- Sn5Ge4Si in Imm2, at 4 GPa: BLYP density of electronic states g(E) within roughly 0.2 eV on either side of the Fermi level 0.095 states/eV per atom
- tetragonal Co8 Pd1 in I4/mmm, no. 139, +3% biaxial (001) strain at constant perpendicular cell length: optB88-vdW density of electronic states g(E) within roughly 0.2 eV on either side of the Fermi level 1.231 states/eV per atom, electron spin polarization in an energy window around EF -76.27 %, largest single-site spin moment (m_max) 1.713 Bohr magnetons
- tetragonal Cd4 Sr1 Y1 in I-4m2, no. 119, fixed SrYGa4 cell: LDA density of electronic states g(E) within roughly 0.2 eV on either side of the Fermi level 0.820 states/eV per atom
- tetragonal FeGe2 (iron digermanide) in I4/mcm, no. 140, -2.4% [001] uniaxial strain, lateral dimensions fixed: TM density of electronic states g(E) within roughly 0.2 eV on either side of the Fermi level 0.384 states/eV per atom, electron spin polarization in an energy window around EF -4.90 %, largest single-site spin moment (m_max) 1.427 Bohr magnetons [expt.: unstrained FeGe2 (I4/mcm): ordered moment = 1 μB (for Fe, 4.2 K, approximate)]
- tetragonal Ag2 Au4 La1 in I4/mmm, no. 139: HSE12s density of electronic states g(E) within roughly 0.2 eV on either side of the Fermi level 0.436 states/eV per atom
- rock-salt hafnium carbide, +1.5% [110] uniaxial strain, lateral dimensions fixed: HSE06 density of electronic states g(E) within roughly 0.2 eV on either side of the Fermi level 0.098 states/eV per atom, energy relative to the unstrained structure 4.205 meV/atom, longitudinal stress in uniaxial tension (+) or compression (−) 7.216 GPa
- TiZr4 in I4/m: r2SCAN density of electronic states g(E) within roughly 0.2 eV on either side of the Fermi level 1.391 states/eV per atom, polarization-averaged intraband plasma energy 4.282 eV, in-plane Drude plasma frequency 4.309 eV, intraband plasma frequency ωp (E ∥ c) 4.228 eV, ρ × λ (directional average) 9.921 10⁻¹⁶ Ω m², resistivity–mean free path product in the basal plane 10.08 10⁻¹⁶ Ω m²
- NiAs-type SnCu, +2.4% biaxial (10-10) strain at constant perpendicular cell length: r2SCAN density of electronic states g(E) within roughly 0.2 eV on either side of the Fermi level 0.332 states/eV per atom, mean carrier speed at the Fermi energy 11.71 10⁵ m/s, energy relative to the unstrained structure 12.52 meV/atom, avg. in-plane stress (+ = tension) 4.264 GPa